DFT results

crystal & case & method & remark & IR intensity per cell from the dynamic dipole normal to the surface [km/mol] \\
\hline
α-cristobalite SiO$_{2}$(101) with a single-silanol density of 4.9 nm⁻² & band of the torsion of OH bonded to Si (mixed with the bend of SeH bonded to Hf; one mode per cell) at the reacting site after the step O-HfCl3* + H2Se → O-HfCl2(SeH)* + HCl (earlier: HfCl4 binds at O-H and loses Cl as HCl), cell covering 1.6 square nanometres & r2SCAN+rVV10 & not checked against measurements; the product may have lower forms; less sure, as it couples to atoms that were held & 0.0 \\